Computed values

Crystal & Symmetry & Theory & Result \\
\hline
CaReO$_3$ & Imm2 & DFT-r2SCAN & distance between the nearest rhenium and oxygen atoms 1.80 angstrom; distance between the nearest calcium and oxygen atoms 2.38 angstrom \\
La8Cu7O19 & C2/c & r2SCAN+U & distance between the nearest copper and oxygen atoms 1.88 angstrom; distance between the nearest lanthanum and oxygen atoms 2.35 angstrom \\
Rb$_2$Be$_2$Si$_6$O$_{15}$ & Cmc2$_1$ & DFT-r2SCAN & distance between the nearest beryllium and oxygen atoms 1.57 angstrom; distance between the nearest silicon and oxygen atoms 1.58 angstrom; distance between the nearest rubidium and oxygen atoms 2.77 angstrom \\
Mg$_4$In$_4$Sn$_5$ & I4/m & DFT-r2SCAN & distance between the nearest magnesium and tin atoms 3.14 angstrom; distance between the nearest indium and tin atoms 3.19 angstrom \\
MnPd$_2$Cu & P4/mmm & DFT-r2SCAN & distance between the nearest manganese and palladium atoms 2.66 angstrom; distance between the nearest palladium and copper atoms 2.66 angstrom \\
C18H15AlCl3P & P-1 & r2SCAN+rVV10 & distance between the nearest carbon and hydrogen atoms 1.08 angstrom; d$_{NN}$(C–C) 1.39 angstrom; distance between the nearest carbon and phosphorus atoms 1.80 angstrom; distance between the nearest aluminum and chlorine atoms 2.12 angstrom \\
LiPaZrSe$_4$ & Imma & r2SCAN+rVV10 & distance between the nearest lithium and selenium atoms 2.53 angstrom; distance between the nearest zirconium and selenium atoms 2.73 angstrom; distance between the nearest protactinium and selenium atoms 2.85 angstrom \\
TiMo$_5$Si$_2$ & P$\bar{4}$m2 & DFT-r2SCAN & distance between the nearest titanium and molybdenum atoms 2.42 angstrom; d$_{NN}$(Mo–Mo) 2.45 angstrom; distance between the nearest molybdenum and silicon atoms 2.70 angstrom \\
Zr$_3$Si & P4$_2$/n & DFT-r2SCAN & distance between the nearest zirconium and silicon atoms 2.75 angstrom \\
CrFe$_4$Co$_{10}$Ge$_5$ & R$\bar{3}$m & DFT-r2SCAN & distance between the nearest iron and cobalt atoms 2.42 angstrom; distance between the nearest cobalt and germanium atoms 2.43 angstrom; distance between the nearest chromium and cobalt atoms 2.48 angstrom \\
LaSc$_2$Ru & P4/mmm & DFT-r2SCAN & distance between the nearest scandium and ruthenium atoms 2.76 angstrom; d$_{NN}$(La–La) 3.27 angstrom \\
Ba2Sc2Sb2P & I4/mmm & r2SCAN+rVV10 & distance between the nearest scandium and phosphorus atoms 2.48 angstrom; distance between the nearest barium and phosphorus atoms 3.07 angstrom; distance between the nearest scandium and antimony atoms 3.22 angstrom \\
Ca$_3$Mg$_2$In$_3$ & Immm & DFT-r2SCAN & distance between the nearest magnesium and indium atoms 3.01 angstrom; distance between the nearest calcium and magnesium atoms 3.27 angstrom; distance between the nearest calcium and indium atoms 3.31 angstrom; d$_{NN}$(Ca–Ca) 3.39 angstrom \\
Cs$_2$Zr$_7$CCl$_{18}$ & R$\bar{3}$ & r2SCAN+rVV10 & distance between the nearest zirconium and carbon atoms 2.25 angstrom; distance between the nearest zirconium and chlorine atoms 2.54 angstrom; distance between the nearest cesium and chlorine atoms 3.57 angstrom \\
CaGa2Se4 & Fddd & DFT-r2SCAN & distance between the nearest gallium and selenium atoms 2.38 angstrom; distance between the nearest calcium and selenium atoms 3.13 angstrom \\
Ba$_3$ZnIn$_4$ & Pmmn & DFT-r2SCAN & distance between the nearest zinc and indium atoms 2.81 angstrom; distance between the nearest barium and zinc atoms 3.31 angstrom \\